Computed values

Compound  Symmetry  Theory  Result  observed
lutetium vanadium oxide LuVO3  Pnma  r²SCAN+U  ρ 8.31 g/cc; energy above the lowest-energy combination of other phases -21 meV atom⁻¹  -
FeV2O4  Fd-3m  r²SCAN+U+rVV10  net magnetization 0.00 μB/atom  saturation moment per atom = 0.151 μB (spinel)
magnesium nickel sulfide MgNi4S5  P-6m2  r²SCAN+rVV10  energy above the lowest-energy combination of other phases 15 meV atom⁻¹  -
gold gallium silicide Au2GaSi2  P-3m1  r2SCAN meta-GGA  ρ 8.21 g/cc; energy above the lowest-energy combination of other phases 123 meV atom⁻¹; cohesive energy of the solid 3.78 eV/atom; D(E_F) 0.23 per eV per atom  -